DFT results

Task: estimate the revTPSS result for Mg2CdFeO4 (space group P4/mmm) (remark: doubtful: it includes the strain energy of another functional's geometry).
Answer: formation enthalpy -1.2 eV/atom